First-principles data

Q: What does DFT-r2SCAN give for ZrTiSi (I4/mmm)?
A: The ΔH_f is -0.83 eV atom⁻¹.

Task: estimate the DFT-r2SCAN result for Y4MgI (P-6m2).
Answer: ΔH_f -0.26 eV atom⁻¹

Q: What does DFT-r2SCAN give for NaAgTa2O6 (C2/m)?
A: The ΔH_f is -2.54 eV atom⁻¹.

Q: What does DFT-r2SCAN give for CsLa4Ni9ZnGe10 (Cc)?
A: The ΔH_f is -0.58 eV atom⁻¹.